Formula & System & Theory & Remark & Fermi level, counted upwards from the conduction band minimum, at which the ion takes two electrons and parts into a neutral O vacancy and a distant ion (charge +1) [eV] \\
\hline
substitutional chlorine impurity (Cl_O) in amorphous In-Ga-Zn-O of composition In:Ga:Zn = 10:1:1 & first shell of the O site before the defect is introduced: Ga at 1.84 Å, In at 2.04 and 2.14 Å & HISS & a learned potential made the glass; not checked against measurements; one site in one model; includes a lasting rearrangement of the glass & -0.07 \\
fluorine substituting for oxygen in amorphous gallium zinc oxide with Ga:Zn = 2:1 & O site, first coordination shell in the undefected structure: 2 Ga (1.81, 1.88 Å) + 1 Zn (1.99 Å) & HSE06 (relaxed in HSE06) & a learned potential made the glass; not checked against measurements; one site in one model; includes a lasting rearrangement of the glass & -0.07 \\
substitutional chlorine impurity (Cl_O) in amorphous In-Ga-Zn-O of composition In:Ga:Zn = 2:3:1 & O site, defect-free cell: d(O–Ga) = 1.86 Å, d(O–Zn) = 2.05 Å, d(O–In) = 2.10, 2.30 Å & DFT (r2SCAN) & a learned potential made the glass; not checked against measurements; one site in one model & 0.25 \\
substitutional chlorine impurity (Cl_O) in amorphous In-Ga-Zn-O of composition In:Ga:Zn = 1:3:2 & O site, first coordination shell in the undefected structure: 2 Ga (1.82, 1.88 Å) + 1 Zn (1.94 Å) & hybrid DFT (HSE06) & a learned potential made the glass; not checked against measurements; one site in one model & 0.10 \\
amorphous InGaZnO$_{4}$ (quenching rate = 3 K/ps) with one O atom replaced by F & O site, defect-free cell: d(O–Ga) = 1.85 Å, d(O–Zn) = 1.97, 2.14 Å, d(O–In) = 2.21 Å & DFT (r2SCAN) & a learned potential made the glass; not checked against measurements; one site in one model & 0.75 \\
substitutional fluorine impurity (F_O) in amorphous In-Ga-Zn-O of composition In:Ga:Zn = 1:2:1 & threefold O site in the pristine host, with Ga at 1.84 Å, Zn at 1.92 Å and In at 2.10 Å & hybrid DFT (HSE06) & a learned potential made the glass; not checked against measurements; one site in one model; includes a lasting rearrangement of the glass & 0.77 \\
Cl on O's site in amorphous In-Zn oxide (In:Zn = 2:1) & mean over sites & HISS & a learned potential made the glass; not checked against measurements; the sites that gave a value needn't be typical; some of the neutral vacancies are shallow in r2SCAN, and may ionise in a larger cell & 0.56 \\
substitutional fluorine impurity (F_O) in amorphous In-Ga-Zn-O of composition In:Ga:Zn = 1:3:6 & first shell of the O site before the defect is introduced: Ga at 1.79 Å, Zn at 1.90 and 2.00 Å & DFT (r2SCAN) & a learned potential made the glass; not checked against measurements; one site in one model; may include the glass's own relaxation; a lower form of another sort isn't counted & 0.32 \\
fluorine substituting for oxygen in amorphous indium zinc oxide with In:Zn = 1:5 & average over sites & hybrid DFT (HSE06) & a learned potential made the glass; not checked against measurements; the sites that gave a value needn't be typical; some of the neutral vacancies are shallow in r2SCAN, and may ionise in a larger cell & 0.83 \\
Cl on O's site in amorphous In-Zn oxide (In:Zn = 1:2) & at an O site originally bonded to Zn at 1.96 Å, Zn at 2.03 Å, In at 2.06 Å, In at 2.46 Å & DFT (r2SCAN) & a learned potential made the glass; not checked against measurements; one site in one model; includes a lasting rearrangement of the glass & 0.76 \\
fluorine substituting for oxygen in amorphous indium zinc oxide with In:Zn = 1:1 & average over sites & hybrid DFT (HSE06) & a learned potential made the glass; not checked against measurements; the sites that gave a value needn't be typical; some of the neutral vacancies are shallow in r2SCAN, and may ionise in a larger cell & 0.73 \\
F on O's site in amorphous In-Ga-Zn oxide (In:Ga:Zn = 2:1:2) & at an O site originally bonded to Ga at 1.90 Å, Zn at 2.05 Å, Zn at 2.05 Å, Zn at 2.05 Å & DD-PBE0 & a learned potential made the glass; not checked against measurements; one site in one model & 0.56 \\